First-principles data

When Al₂GaInN₄ [Aem2] is calculated with DFT (PBEsol), the enthalpy of formation is -0.83 eV atom⁻¹.